Calculated properties

Within transition-state theory on rev-vdW-DF2//r2SCAN+rVV10, 1,3-diisopropylimidazol-2-ylidene adsorbed on a-SiO<sub>2</sub> slab with 4.1 surface OH per nm² (1.45 nm² cell, gas at 10 Pa) (remark: not checked against measurements; one patch of a glass that a learned potential made; the slab has a lower form) is found to have a log10 of the equilibrium fractional coverage by the intact molecule, ignoring reactions (250 °C) of -0.3.